First-principles data

Ti₂CrCoAs₂ (space group P2₁/m, monoclinic), (101) surface by r2SCAN+rVV10 => surface energy 1.98 J/m^2
Co3Ni (space group P63/mmc), (30-31) surface by DFT-r2SCAN => surface energy 2.60 J/m^2
WMo₂B₂ (space group Cmmm, orthorhombic), (010) surface by DFT-r2SCAN => surface energy 3.00 J/m^2
SbO(PO4) (space group C2/c), (11-2) surface by r2SCAN+rVV10 => surface energy 1.29 J/m^2
tin(IV) sulfide (space group P6₃/mmc, hexagonal), (112̄1) surface by r2SCAN+rVV10 (remark: perhaps lowered by a distortion) => surface energy 0.32 J/m^2
TiNbFe4Sn2 (space group P4/mmm), (201) surface by DFT-r2SCAN => surface energy 1.93 J/m^2
TiMnCo₄Ge₂ (space group R3̄m, rhombohedral), (011̄5) surface by DFT-r2SCAN => surface energy 2.30 J/m^2
C₄₂H₂₂O₂N₆S₈ (space group P1̄, triclinic), (001) surface by r2SCAN+rVV10 => surface energy 0.14 J/m^2
Co₂NiGa₃ (space group P3̄m1, trigonal), (101̄3) surface by DFT-r2SCAN => surface energy 1.65 J/m^2
Na₄MgWO₆ (space group C2/c, monoclinic), (110) surface by r2SCAN+rVV10 => surface energy 1.09 J/m^2
NaTcO(AsO4) (space group Pnma), (011) surface by DFT-r2SCAN (remark: may be polar) => surface energy 0.61 J/m^2
sodium beryllate (space group P2₁/c, monoclinic), (100) surface by DFT-r2SCAN => surface energy 0.69 J/m^2
Y₂BeAl₂O₇ (space group P4̄2₁m, tetragonal), (100) surface by DFT-r2SCAN => surface energy 1.45 J/m^2
Cs₁₀CrO₅(N₃)₅F (space group P1, triclinic), (1̄11) surface, nonmagnetic calculation by r2SCAN+rVV10 (remark: perhaps lowered by a distortion) => surface energy 0.25 J/m^2
Fe₂NiCu (space group P4/mmm, tetragonal), (111) surface by DFT-r2SCAN => surface energy 2.18 J/m^2
Zr₃Ti₃Cr₆Ge₅Si (space group P6̄2m, hexagonal), (101̄3) surface by DFT-r2SCAN => surface energy 2.14 J/m^2
AlBN2 (space group I-42d), (101) surface by DFT-r2SCAN => surface energy 2.54 J/m^2
CsEu₂F₇ (space group C2/m, monoclinic), (101̄) surface by r2SCAN+rVV10 (remark: perhaps lowered by a distortion) => surface energy 0.48 J/m^2
Fe7CoRh6 (space group R-3), (14-50) surface by DFT-r2SCAN => surface energy 2.14 J/m^2
Co₃NiAlSi₃ (space group Pm, monoclinic), (011) surface by DFT-r2SCAN => surface energy 1.90 J/m^2
WFeB (space group Pnma, orthorhombic), (112) surface by DFT-r2SCAN => surface energy 3.18 J/m^2
PtSe (space group R3̄m, rhombohedral), (0001) surface by DFT-r2SCAN => surface energy 0.13 J/m^2
Na3SbTeSe3 (space group R3m), (02-21) surface by r2SCAN+rVV10 => surface energy 0.33 J/m^2
Pd₂TiO₆ (space group P2/m, monoclinic), (201̄) surface by DFT-r2SCAN => surface energy 1.18 J/m^2
Li3MoO4(OH) (space group P-1), (11-1) surface by DFT-r2SCAN => surface energy 0.39 J/m^2
Mo₃Fe₁₀Al₂₀Si₆ (space group I4/mmm, tetragonal), (001) surface by DFT-r2SCAN => surface energy 1.68 J/m^2
LaCo₉Si₄ (space group I4/mcm, tetragonal), (100) surface by DFT-PBEsol => surface energy 2.42 J/m^2
Mn2Fe2Co (space group R-3m), (10-17) surface by DFT-r2SCAN => surface energy 2.21 J/m^2
Cs₂XeF₆ (space group Cmce, orthorhombic), (100) surface by DFT-r2SCAN => surface energy 0.02 J/m^2
ordered Cs₀.₂₅K₀.₅Li₀.₂₅Ge₀.₅Si₀.₅ (space group Pnma, orthorhombic), (010) surface by DFT-r2SCAN => surface energy 0.34 J/m^2
Ti3N2 (space group R-3c), (11-23) surface by DFT-r2SCAN => surface energy 2.24 J/m^2
Co₃Ni₄Pt (space group Pmmm, orthorhombic), (112) surface by DFT-r2SCAN => surface energy 2.12 J/m^2